r²SCAN gives the (11-20) surface of Ti2Nb2C3N [R-3m] (7.7 Å film) an electronic DOS in a window of about ±0.2 eV centered on the Fermi energy of 0.346 states/eV per atom.